Task: estimate the DFT-HSE06 result for ordered Sc₀.₅Al₀.₅N (space group P3m1).
Answer: calculated bandgap energy 4.38 eV